{"formula": "LiAlTe2O8", "sg": "#12", "xc": "DFT (r2SCAN)", "total (electronic + ionic) dielectric constant": 9}
{"formula": "hafnium indium carbide", "sg": "#166", "xc": "DFT (r2SCAN)", "density [g/cm^3]": 11.43, "⟨d_NN⟩ [Å]": 2.484, "lattice parameter along the a axis [Å]": 3.313, "unit-cell parameter c [Å]": 22.18, "⟨d_NN⟩ (In site, 12-fold coordination) [Å]": 3.222, "measured": "Hf2InC (P63/mmc): density = 11.57 g/cm³ (theoretical density from lattice parameters)"}
{"formula": "Sr2Ta2O7", "sg": "Cmcm", "case": "at 15 GPa", "xc": "DFT (PBEsol)", "remark": "without LO-TO splitting", "highest optical phonon frequency at Γ [1/cm]": 954}
{"formula": "M-yttrium orthotantalate", "case": "under uniaxial strain of +3% in the [100] direction, other dimensions fixed", "xc": "PET-OMAD-S (machine-learned potential)", "minimum optical phonon frequency ω_min at the Γ point (imaginary modes negative) [1/cm]": 102.3}
{"formula": "SrPdO3", "sg": "C2/m", "case": "-1% biaxial strain in the (010) plane", "xc": "DFT (r2SCAN)", "ΔE vs. the undeformed cell [meV per atom]": 1.988, "average in-plane stress (σ_xx + σ_yy)/2 (tensile > 0) [GPa]": -2.379}
{"formula": "PdAu2", "sg": "C2/m", "xc": "SevenNet-l3i5 (machine-learned potential)", "minimum optical phonon frequency ω_min at the Γ point (imaginary modes negative) [1/cm]": 65.55}
{"formula": "CaMnRhP2", "sg": "I-4m2", "xc": "mBEEF", "calculated bandgap energy [eV]": 0.0}
{"formula": "YMgAl", "sg": "#189", "xc": "DFT (r2SCAN)", "density [g/cm^3]": 3.321, "⟨d_NN⟩ [Å]": 2.930, "lattice parameter along the a axis [Å]": 7.203, "unit-cell parameter c [Å]": 4.679, "d_avg (Mg site to first-shell neighbours) [Å]": 3.012}
{"formula": "BaMg2Au", "sg": "#63", "xc": "hybrid DFT (HSE06)", "remark": "without LO-TO splitting", "highest optical phonon frequency at Γ [1/cm]": 230}
{"formula": "Ba2Al2Se5", "sg": "#164", "xc": "optB88-vdW", "arithmetic mean of the Voigt and Reuss shear moduli [GPa]": 7.73, "Young's modulus E in the Hill approximation [GPa]": 21.79, "C11 [GPa]": 38.83, "C12 [GPa]": 37.64, "C13 [GPa]": 34.57}
{"formula": "Nb4Ni", "sg": "Fmmm", "case": "at 4 GPa", "xc": "DFT (PBEsol)", "volume per atom [Å³/atom]": 16}
{"formula": "wolfram", "case": "uniaxially strained by +1% along [111]", "xc": "DFT (PBEsol)", "bulk resistivity at room temperature [μΩ-cm]": 5, "measured": "unstrained W (body-centered cubic, Im-3m): resistivity = 5.5 μΩ cm"}
{"formula": "Cu2InBS4", "sg": "I-4", "xc": "hybrid DFT (HSE06)", "calculated minimum direct energy gap [eV]": 2.471}
{"formula": "BaScZn2Ge2", "sg": "P-3m1", "xc": "DFT (PBEsol)", "B_0 [GPa]": 61}
{"formula": "Mg4AuTl", "sg": "#97", "xc": "rMGGAC", "mean density of states in a window of roughly ±0.2 eV centred on E_F [states/eV per atom]": 0.326}
{"formula": "BaCu2Al3", "sg": "#191", "xc": "rMGGAC", "mean density of states in a window of roughly ±0.2 eV centred on E_F [states/eV per atom]": 0.339}
{"formula": "LiZn2AlS4", "sg": "I-42m", "xc": "DFT (PBEsol)", "minimum optical phonon frequency ω_min at the Γ point (imaginary modes negative) [1/cm]": 97.38, "⟨ε_∞⟩": 5.243, "mean long-wavelength refractive index": 2.290, "optical birefringence (extraordinary minus ordinary)": 0.004}
{"formula": "Li3ScBi2", "sg": "#164", "xc": "PET-OMat-S (machine-learned potential)", "volume per atom [Å³/atom]": 21}
{"formula": "NiCuAl", "sg": "#38", "case": "fixed NiCuGa cell", "xc": "DFT (r2SCAN)", "⟨d_NN⟩ [Å]": 2.407, "d_avg (Al site to first-shell neighbours) [Å]": 2.491}
{"formula": "Ga5AlN2Sb4", "sg": "#156", "xc": "HISS", "remark": "doubtful", "calculated bandgap energy [eV]": 0.2}
{"formula": "V2TaIr", "sg": "#131", "xc": "PET-MAD-S 1.6 (machine-learned potential)", "remark": "without LO-TO splitting", "highest optical phonon frequency at Γ [1/cm]": 281}
{"formula": "Mn2FeZn", "sg": "#216", "xc": "PET-OMat-S (machine-learned potential)", "volume per atom [Å³/atom]": 12}
{"formula": "BaAg2Si2", "sg": "#139", "xc": "DFT (r2SCAN)", "B_0 [GPa]": 70}
{"formula": "NbBrCl", "sg": "#156", "xc": "mTASK", "mean density of states in a window of roughly ±0.2 eV centred on E_F [states/eV per atom]": 0.407, "average electron speed at the Fermi level [10⁵ m/s]": 5.887}
{"formula": "LiS8", "sg": "#12", "xc": "BEEF-vdW", "mean density of states in a window of roughly ±0.4 eV centred on E_F [states/eV per atom]": 0.300}
{"formula": "La2Ni3Si", "sg": "P-6m2", "xc": "DFT (PBEsol)", "volume per atom [Å³/atom]": 19}
{"formula": "Na4AuHCl2", "sg": "P2/m", "xc": "DFT (PBEsol)", "ΔE_f [eV per atom]": -0.9}
{"formula": "SrYScTe4", "sg": "#10", "case": "biaxially strained by +0.8% in the (001) plane", "xc": "QSGW", "calculated minimum direct energy gap [eV]": 1.679}
{"formula": "TiZn", "sg": "#123", "xc": "DFT (r2SCAN)", "ab-plane electron-phonon resistivity at 300 K [μΩ-cm]": 22.17, "ρ_ph(300 K) along c [μΩ-cm]": 26.78, "electron-phonon coupling parameter": 0.396, "electron MFP at 300 K [nm]": 4.399}
{"formula": "NiAu3", "sg": "#123", "case": "biaxially strained by -1.5% in the (001) plane", "xc": "DFT (r2SCAN)", "volume per atom [Å³/atom]": 16}
{"formula": "PdAuNiSn2", "sg": "#156", "case": "biaxially strained by +1% in the (10-10) plane", "xc": "DFT (r2SCAN)", "unit-cell parameter c [Å]": 5.550, "density [g/cm^3]": 10.78, "⟨d_NN⟩ [Å]": 2.654, "distance from gold to the closest atom in its first coordination shell [Å]": 2.681, "distance from Au to its farthest first-shell neighbor [Å]": 3.314, "strain along the (10-10) plane normal [%]": -1.287}
{"formula": "NbW2B6", "sg": "R-3m", "xc": "DFT (r2SCAN)", "remark": "doubtful: the cell and its end members may not have kept one structure", "alloy formation enthalpy from the P6/mmm parent compounds NbB2 and WB2 [meV per atom]": -22.52}